Simulation summary

Crystal & Symmetry & System & Functional & Remark & Result \\
\hline
WTi3Mo2C6 & C2/m & (100) surface, 4.6 Å film & vdW-DF3-opt2 & - & D(E) averaged from about 0.2 eV below to about 0.2 eV above E$_{F}$ 0.611 states/eV per atom \\
Ca$_{3}$MgC$_{6}$ & Pm, no. 6 & - & HSE06 & - & VRH shear modulus G 18.49 GPa; Young's modulus (Voigt–Reuss–Hill average) 50.88 GPa; Voigt-Reuss-Hill Poisson ratio ν$_{VRH}$ 0.376; longitudinal sound velocity v$_{l}$ (polycrystalline) 6.401 km/s; polycrystalline transverse sound velocity 2.854 km/s; Debye characteristic temperature from elastic data 381.7 K \\
MgLaCu$_{2}$Si$_{2}$ & C2/m, no. 12 & neutral V$_\text{Mg}$ center, 24-atom supercell & r2SCAN & - & D(E) averaged from about 0.4 eV below to about 0.4 eV above E$_{F}$ 0.429 states/eV per atom \\
TaFePt$_{14}$ & P4/mmm, no. 123 & neutral O$_\text{i}$ center, 32-atom supercell & r2SCAN & - & D(E) averaged from about 0.4 eV below to about 0.4 eV above E$_{F}$ 0.890 states/eV per atom; spin polarization ratio near the Fermi energy -4.87 %; total magnetization of the cell 10.75 μ_B; highest spin magnetic moment among all atomic sites 3.590 μ_B \\
Cs2NiCl5 & I4mm & - & HSE06 & - & cell volume per atom 34.6 A^3/atom \\
LaBiO$_{2}$Se & P2$_{1}$/m, no. 11 & - & r2SCAN & - & ΔE$_{f}$ -2.20 eV per atom \\
PdNi$_{2}$Ge$_{2}$Si & P4mm, no. 99 & neutral V$_\text{Pd}$ center, 24-atom supercell & r2SCAN & - & average outward displacement of the defect's nearest neighbors -0.030 Å; displacement d$_{max}$ of the most displaced host atom 0.159 Å \\
Ca5Zn4Ge & P4/mmm & (110) surface, 7.6 Å film & HSEsol & - & calculated band gap E$_{g}$ 0.00 eV \\
Sr$_{2}$H$_{3}$B$_{5}$O$_{11}$ & C2, no. 5 & neutral B$_\text{i}$ center, 42-atom supercell & DSH & - & calculated highest occupied to lowest unoccupied eigenvalue gap 4.747 eV; total magnetization of the cell 1 μ_B; highest spin magnetic moment among all atomic sites 0.313 μ_B \\
AgCu$_{3}$Al$_{6}$ & P3m1, no. 156 & - & r2SCAN & - & D(E) averaged from about 0.4 eV below to about 0.4 eV above E$_{F}$ 0.241 states/eV per atom \\
InGaCrAlO$_{6}$ & R3, no. 146 & - & r2SCAN & - & Voigt-Reuss-Hill Poisson ratio ν$_{VRH}$ 0.284; longitudinal sound velocity v$_{l}$ (polycrystalline) 7.825 km/s; polycrystalline transverse sound velocity 4.294 km/s; Debye characteristic temperature from elastic data 661.5 K \\
La$_{3}$AgO$_{6}$ & P2/m, no. 10 & - & r²SCANh & doubtful & calculated maximum gap around the Fermi energy 2.246 eV \\